An In atom (neighbours O at 2.04, 2.11, 2.14, 2.19 and 2.19 Å; nearest metal In at 3.11 Å; 2.82 Å from the defect) at interstitial H (charge 0; as H on metal; nearest metals Zn at 1.7 Å, In at 2.2 Å, In at 2.8 Å, In at 3.0 Å and Ga at 3.2 Å) in amorphous indium gallium zinc oxide with an atomic ratio of In:Ga:Zn = 10:1:1 was studied in r²SCAN (remark: a learned potential made the glass; the structure isn't a minimum in HSE06; this form is never the stable one in HSE06), where its s-projected atomic spin population (PAW sphere) equals -0.001 electrons, its p-projected spin density integrated over the atomic PAW sphere equals -0.002 electrons and its nd↑ − nd↓ in the atom's PAW sphere equals 0.000 electrons.

Within HSE06, Cu-for-In substitution in a freestanding monolayer of InSe (remark: a lower bound, as the guest's own compounds aren't counted; not checked against measurements) is found to have a ΔEf, neutral charge state, In-rich, Cu supplied by fcc Cu of 1.49 eV and a ΔEf, neutral charge state, Se-rich, Cu supplied by fcc Cu of 0.20 eV.

Within r²SCAN, an O atom (bonded to 1 In, 1 Ga and 1 Zn; 2.58 Å from the defect) at interstitial H (charge -1; as H on metal; nearest metals Ga at 1.5 Å, Ga at 2.7 Å, In at 2.8 Å, Ga at 3.0 Å and Ga at 3.0 Å) in amorphous indium gallium zinc oxide with an atomic ratio of In:Ga:Zn = 1:2:1 (remark: such values missed their lab check; a learned potential made the glass; usually not the lowest form at this charge; includes a lasting rearrangement of the glass) is found to have an oxygen-17 quadrupolar coupling C_Q of 5.68 MHz and a quadrupole asymmetry parameter η of 0.49.

Within ωB97X-D3(BJ), an intermediate of the gas-phase reaction SiCl3(CH2CH2CH3) + Si(NH2)4 → SiCl2(NH2)(CH2CH2CH3) + SiCl(NH2)3 (singlet, whose only reacting bonds are the old Si-N and the new Si-N, off the path; second reactant: a molecular model of an amino group; surface modeled: silicon nitride) is found to have an entropy relative to the separated reactants at 298 K and 1 bar of -175.8 J/(mol K), a r_Cl–H (extra reactant–reactant bond) of 1.78 Å, a MBO(Cl–H) for the additional bond between reactants 1 and 2 of 0.43 and a net Hirshfeld charge on the first reactant moiety of -0.25 e.

The reaction N-H* + HfI4 → N-HfI3* + HI on AlN(0001), with NH2 on three in four of the top Al atoms and NH3 on the rest (1.00 nm² cell, gas at 10 Pa) was studied in transition-state theory on optB88-vdW//r²SCAN+rVV10 (remark: r2SCAN+rVV10 missed its lab check on sticking probabilities; the adsorbed by-product has given its proton to another atom; the polar slab has an unscreened field), where its log10(r_net / s⁻¹) per site at 150 °C, competing reactions neglected equals 4.0, its log10(r_net / s⁻¹) per site at 250 °C, competing reactions neglected equals 3.9, its log10(r_net / s⁻¹) per site at 350 °C, competing reactions neglected equals 3.9 and its log10(r_net / s⁻¹) per site at 450 °C, competing reactions neglected equals 3.8.

Ni at the (11-21)[1-100] symmetric tilt grain boundary in hcp Ru (substituting for Ru on the boundary plane, one solute atom per 0.84 nm²) was studied in r²SCAN (remark: this method missed its lab check), where its segregation energy ΔE_seg from a bulk Ru substitutional site (negative if bound) equals -0.34 eV.

Al-terminated C2/m CuAl(001) roughened by a half-monolayer strip of its own atoms between two straight steps (cut with its top layer 0.22 Å above the next (Al) layer, termination variant 1, steps about 12.0 Å apart, 97 Å² surface cell, cell with β = 125°) was studied in PBEsol + Boltzmann transport (remark: the same calculation in r2SCAN missed its lab check on pure metals; the bare face reconstructs in a wider cell), where its surface diffuseness 1 − p (0 = fully specular) equals 0.723, its surface-scattering contribution to the resistivity–thickness product per surface, thick-film limit, averaged over current directions equals 16.76 μΩ cm nm, its surface-induced resistivity increment times thickness, Δρs·d, per surface (thick film, step-parallel transport along [010]) equals 7.56 μΩ cm nm and its product of film thickness and extra resistivity from each surface of a thick film, in the [100] direction across the step edges equals 25.83 μΩ cm nm.

Within LDA, perovskite SrTiO3:Ta,N (1 Ta_Ti + 1 N_O per 8 f.u.) (lowest arrangement found, stress-free, space group P1, pseudocubic axes a ≤ b ≤ c, single domain at 0 K and fixed strain) (remark: the same calculation in r2SCAN+rVV10 missed its lab check; a very soft mode makes the permittivity uncertain along one axis; the cell is polar, so this may be a frozen ferroelectric's response; omits the quantum motion that keeps real SrTiO3 non-polar) is found to have a minimum eigenvalue of the total (electronic + ionic) dielectric tensor of 187, an intermediate principal value of the static permittivity tensor of 342 and a maximum principal static relative permittivity of 443.

Within r²SCAN, tetragonal P42/nmc HfO2 with Fe substituting 18.8% of the cation sites and charge-compensating vacancies on 4.69% of the O sites (stress-free, one quasi-random Hf26Fe6O61 cell) (remark: the same calculation in r2SCAN+rVV10 missed its lab check; the tetragonal cell is distorted, and is tetragonal only on average) is found to have a mean static dielectric constant at fixed strain of 39.9, an ε_min^S (static, smallest principal value) of 22.6, an intermediate principal static κ at fixed strain of 31.9 and a greatest principal value of the static relative permittivity tensor at zero strain change of 65.2.

Within HISS + transition-state theory with a kT/h prefactor, a Si dangling orbital (•Si≡Ge2O) in the near-interface region of HfO2/SiO2 on (001)-oriented Si0.75Ge0.25 strained to the Si lattice (0.4 Å into the Si0.75Ge0.25 from interface 4, the lower (001) face of Si0.75Ge0.25 against SiO2, total charge 0, reaction: Si-H + H′2 → Si-H′ + HH′) (remark: one path at one site in one model; the same calculation in HSE06 missed its lab check) is found to have a log10 k_−1 (k_−1 in s⁻¹, reverse step, ZPE-corrected) at 125 °C of -18.4 and a log10 k_−1 (k_−1 in s⁻¹, reverse step, ZPE-corrected) at 400 °C of -5.4.

Within r²SCAN, zinc blende Al0.67Sc0.33N with compensating vacancies on 2.08% of the cation sites and compensating vacancies on 2.08% of the N sites (stress-free, one quasi-random Al31Sc16N47 cell) (remark: the same calculation in HSE06 missed its lab check) is found to have a calculated band gap (counting any defect levels) of 0.95 eV.

scission of surface-bound MoO(OH)Cl2 into surface-bound MoOCl2 and OH on Mo(110) was studied in rev-vdW-DF2 (remark: this method puts whole depositions too far uphill), where its ΔE of reaction with adsorbates at infinite separation equals -0.25 eV.

Within HISS, N on O's site in amorphous In-Ga-Zn oxide (In:Ga:Zn = 1:3:2) (at an O site originally bonded to Ga at 1.82 Å, Ga at 1.83 Å, Zn at 1.99 Å, Fermi level at the conduction band minimum, against ½N2 and ½O2) (remark: a learned potential made the glass; not checked against measurements, and a related check on crystals missed; one site in one model) is found to have a ΔEf (charge +1) of 6.71 eV and a ΔEf (charge -1) of 3.28 eV.

Within r²SCAN+rVV10, wz-Al0.67Sc0.33N with a cation-site La concentration of 4.17% (stress-free, one quasi-random Al30Sc16La2N48 cell) is found to have a static relative permittivity εr normal to c at constant strain of 10.34 and a κ33 (static, fixed strain) of 14.35.

Within B3LYP-D4/C-PCM, the first TS along the Si-N cleavage path for attack of HF on the silicon nitride model cluster Si(NH2)(OH)2-NH2 (solvent: water) (3 further explicit waters, etchant at 1 mol/L, associative path; at this point: Si-F forms) is found to have an internuclear distance of the scissile Si–N bond to the leaving group of 1.863 Å, an imaginary frequency (absolute value) of 85 cm-1, a r(Si–F, forming) of 2.600 Å and a ∠(forming bond, bond to LG) of 179 degrees.

oxygen vacancy, amorphous InGaZnO4, 270 K/ps cooling (168-atom sample no. 1, Fermi level at the conduction band minimum, against ½O2) was studied in HISS (remark: a learned potential made the glass; not checked against measurements; corrected for the glass's own relaxation), where its E_form,min + E_mig (long-range), charge +2 equals 4.87 eV.

Within LAK + Boltzmann transport with a constant mean free path, Hf3Cu4Ge2 (P-62m) (r2SCAN structure) (remark: the same calculation in r2SCAN missed its lab check) is found to have an apparent carrier conc. n_Hall at 295 K (from magnitude of avg. RH) of 3.17 ×10²² cm⁻³ and a Hall mobility per nm of mean free path at 295 K of 0.699 cm²/(V s).

Within rev-vdW-DF2//r²SCAN+rVV10, the reaction O-ZnEt* + O3 → O-Zn(CH2CH2-OOOH)* (oxidant's insertion; following O-H* + ZnEt2 → O-ZnEt* + C2H6; the grafted Zn is bonded to one O and one OH of the surface) on hydroxylated (0001) surface of wurtzite-type ZnO, bearing 5.6 bridging OH groups per square nanometre (1.08 nm² cell) (remark: not checked against measurements; the polar slab has an unscreened field) is found to have a reaction energy ΔE, separated reactants → product of -2.06 eV and an E_rxn at the most stable site found (product vs. separated reactants) of -2.56 eV.

B-substituted C54-TiSi2(111) (Si-terminated, one Si → B, site depth 3.1 Å) (axes a < b < c, B relaxes off the site) was studied in r²SCAN+rVV10 on rescaled rev-vdW-DF2 geometries (remark: the same calculation in rev-vdW-DF2 missed its lab check on pure metals; the clean surface is partly reconstructed), where its ΔE_sub (B from BH3(g) − 3/2 H2(g), Si to Si(s)) equals 0.44 eV and its segregation energy E_seg with respect to the same type of site at a depth of 4.4 Å (negative if this site is favoured) equals 0.03 eV.

OsAl (Pm-3m) (0.2 at.% excess Al) was studied in RPBE + transition-state theory with r²SCAN vibrations (remark: the same calculation in r2SCAN missed its lab check on diffusion in compounds; uses lower magnetic states in which it wasn't relaxed; a lower path may exist), where its -d ln D/d(1/kBT) at 300 °C, D being the net-transport (not tracer) diffusivity of Os equals 3.31 eV, its log₁₀(D / cm² s⁻¹) for net Os transport at 100 °C (non-tracer) equals -48.2, its log₁₀(D / cm² s⁻¹) for net Os transport at 300 °C (non-tracer) equals -32.6 and its log₁₀(D / cm² s⁻¹) for net Os transport at 400 °C (non-tracer) equals -28.2.

Within transition-state theory on rev-vdW-DF2//r²SCAN+rVV10, the reaction Mo(CO)6 → Mo(CO)5* + CO on amorphous SiO2 with a methylated surface, used as a model of SiOCH, having 2.8 Si-CH3 and 1.4 OH per square nanometer (1.45 nm² cell, gas at 10 Pa) (remark: this method missed its lab check on sticking probabilities; one patch of a glass that a learned potential made; the slab may have a lower form) is found to have a log10(r_net / s⁻¹) per site at 150 °C, competing reactions neglected of -10.4, a log10(r_net / s⁻¹) per site at 250 °C, competing reactions neglected of -8.3, a log10(r_net / s⁻¹) per site at 350 °C, competing reactions neglected of -6.9 and a log10(r_net / s⁻¹) per site at 450 °C, competing reactions neglected of -5.8.

Within PBE0-D3(BJ)/SMD//B3LYP-D4, Si-N bond scission by aqueous NH3 in SiF3-NHSiH3 (a model cluster for Si3N4) (3 further explicit waters, etchant at 1 mol/L, associative path) (remark: this method missed its lab check; the change with temperature is unreliable; ωB97M-V's Si-N barriers are far below those from measured etch rates) is found to have a base-10 logarithm of the per-bond Eyring rate in s⁻¹ at 80 °C and an etchant concentration of 1 mol L⁻¹ of 4.8.

An O atom (bonded to 4 Zn; 3.54 Å from the defect) at an O vacancy (charge 0; the missing O was bonded to 2 Ga and 1 Zn; nearest metals Ga at 1.4 Å, Ga at 1.6 Å, Zn at 1.7 Å, Ga at 3.1 Å and Ga at 3.5 Å) in amorphous In-Ga-Zn oxide (In:Ga:Zn = 1:1:4) was studied in HSE06 on r²SCAN geometries (remark: such values missed their lab check; a learned potential made the glass), where its oxygen-17 quadrupolar coupling C_Q equals -2.86 MHz.

Within CCSD(T)//ωB97X-D3(BJ), bond scission in a free IrF3(NH2) molecule to form IrF3 and NH2 (remark: not checked against measurements) is found to have a BDE at 0 K of 3.11 eV.

O interstitial in a TiN(001)/amorphous ZrO2/TiN(001) stack with 5.2 additional O per nm² (1.9 Å from the electrode's outer plane at interface 1, 8.6×10¹³ per cm²) was studied in r²SCAN (remark: one site in one model; only its sign was checked against measurements), where its electron barrier shift (positive for an increase in effective work function) equals 0.07 eV.

the cleavage of the Al–O bond by H3PO4 in water for the AlF2(H2O)-OAl(OH)2(H2O) cluster model of Al2O3 (3 further explicit waters, etchant at 1 mol/L, a path on which the metal first binds the new group) was studied in ωB97M-V/SMD//B3LYP-D4 (remark: this method missed its lab check; the metal has fewer neighbors than in many solids, so may react far more easily than its film; the metal may hold too few waters; ωB97M-V's barriers on metals are below measured ones; forms with a further bridge, which can be much lower, were left out), where its gas-phase electronic contribution to ΔG‡ at 25 °C equals 22.3 kJ mol⁻¹, its solvation part of ΔG_act (continuum model, T = 25 °C) equals 16.1 kJ mol⁻¹, its zero-point energy contribution to the Gibbs free energy of activation at 25 °C equals -3.7 kJ mol⁻¹, its thermal contribution to the activation enthalpy (excluding zero-point energy) at 25 °C equals -1.7 kJ mol⁻¹ and its entropic component of the activation free energy (−TΔS, 25 °C) equals 2.4 kJ mol⁻¹.

Within scalar-relativistic r²SCAN, a neutral Rh atom interacting with a neutral Lu atom in vacuum (lowest electronic state found) is found to have an E_HOMO at R = 1.4 Å of -3.54 eV, an E_HOMO at R = 1.5 Å of -3.71 eV, an E_HOMO at R = 1.6 Å of -3.87 eV, an E_HOMO at R = 1.8 Å of -4.25 eV and an E_HOMO at R = 2 Å of -4.48 eV.

Within r²SCAN, a H–H defect pair (H_i–H_i) in 4H-SiC (4H polytype, charge 0, C3v symmetry, local vibrational mode: the 3rd highest of 3, mainly a rattling of the whole H2 molecule) is found to have a harmonic frequency of 1015 cm-1.

the removal of one fluorine atom from an isolated BHF molecule to leave BH was studied in PBE0-D3(BJ)//ωB97X-D3(BJ) (remark: not checked against measurements), where its BDE at 0 K equals 6.56 eV.

Substitutional Cl (ClSi) in diamond cubic Si (in its lowest form at each charge) was studied in HSE06 (remark: it may have changed its form), where its change in defect formation energy at -2% biaxial strain in the (001) plane, most favorable orientation, charge state 0 equals 8 meV.

Within r²SCAN on r²SCAN+rVV10 geometries, a C atom (in C5H7O2; bonded to O and 2 C; one of 2 alike) of reacted acetylacetone (enol) (split into C5H7O2 (on Hf) and H (on O)) on hydroxylated monoclinic HfO2(001), with 7.6 bridging OH per nm² (coverage 0.95 per nm²) (remark: other products may be lower) is found to have a ground-state q_Bader(C) of 0.79 e, a Bader charge of C with the core hole (hole charge included) of -0.32 e, an adsorbate's uptake of Bader electrons in response to core ionisation (overstates the charge transfer) of 0.15 and a max–min spread in initial-state C 1s chemical shifts among like atoms of 0.11 eV.

Within transition-state theory on rev-vdW-DF2//r²SCAN+rVV10, the reaction [C2H3O2]* + Ru(tmm)(CO)3 → [C2H3O2]Ru(tmm)(CO)2* + CO (Ru(tmm)(CO)3 = tricarbonyl(trimethylenemethane)ruthenium) at a full inhibitor layer of acetic acid (bound by AcOH + OH* → C2H3O2* + H2O; 4.1 per nm²), less one molecule per cell, on amorphous MoO3 with 4.1 OH/nm² (model of the native oxide on Mo) (1.46 nm² cell, gas at 10 Pa) (remark: not checked against measurements; a structure isn't fully relaxed; an unconfirmed saddle; one patch of a glass that a learned potential made; the reference layer relaxed to a lower form; with estimated vibrations) is found to have a log10(r_net / s⁻¹) per site at 150 °C, competing reactions neglected of -17.0, a log10(r_net / s⁻¹) per site at 250 °C, competing reactions neglected of -13.9 and a log10(r_net / s⁻¹) per site at 350 °C, competing reactions neglected of -11.7.